Calculated properties

At the PET-OMAD-S (machine-learned potential) level, Rb2AuAgS2 (C2/m) shows a Hill-averaged shear modulus GH of 5.38 GPa, an isotropic Young's modulus in the Voigt–Reuss–Hill (VRH) scheme of 14.44 GPa, a νH of 0.343, a longitudinal acoustic velocity (polycrystalline average) of 2.234 km s⁻¹, an aggregate shear-wave velocity VS of 1.091 km s⁻¹ and a θD from elastic constants of 113.7 K.
According to PET-MAD-S 1.6 (machine-learned potential), Ta3Mo3Al2C4 (P3m1) has a Hill-averaged shear modulus GH of 96.67 GPa, an isotropic Young's modulus in the Voigt–Reuss–Hill (VRH) scheme of 246.0 GPa, a C11 of 272.8 GPa, a C12 of 95.59 GPa, a C13 of 151.5 GPa and a C33 of 297.4 GPa.
At the PET-OMAD-S (machine-learned potential) level, Y2InSi (Amm2) shows a Hill-averaged shear modulus GH of 42.72 GPa, an isotropic Young's modulus in the Voigt–Reuss–Hill (VRH) scheme of 106.8 GPa, a νH of 0.251, a longitudinal acoustic velocity (polycrystalline average) of 4.826 km s⁻¹, an aggregate shear-wave velocity VS of 2.785 km s⁻¹ and a θD from elastic constants of 318.4 K.
According to MACE-MPA-0 (machine-learned potential), HfTi2Re (Immm) has a Hill-averaged shear modulus GH of 67.34 GPa, an isotropic Young's modulus in the Voigt–Reuss–Hill (VRH) scheme of 177.1 GPa, a νH of 0.315, a longitudinal acoustic velocity (polycrystalline average) of 4.755 km s⁻¹, an aggregate shear-wave velocity VS of 2.471 km s⁻¹ and a θD from elastic constants of 318.1 K.